Calculated properties

formula & space group & method & magnetic moment per atom [μB per atom] \\
\hline
Nb5As4 & I4/m, No. 87 & r2SCAN & 0.00 \\